cubic SrZn2In (space group F-43m) (constrained to the SrMg2In lattice) was studied in DFT-HSE06, where its calculated bandgap equals 0.00 eV.
Within DFT-HSE06, orthorhombic Hg3ZnS2Te2 (space group Pmm2) is found to have a calculated bandgap of 0.22 eV.
monoclinic ZnAl2GeN4 (space group Pm) was studied in r2SCANh, where its calculated bandgap equals 2.85 eV.
trigonal BS (space group P-3m1) was studied in mBEEF, where its calculated bandgap equals 2.54 eV. In the lab, BS (rhombohedral (r-BS), R-3m) shows an optical gap of 3.1 eV (powder, absorption onset at 400 nm, p-type, UV-vis absorption).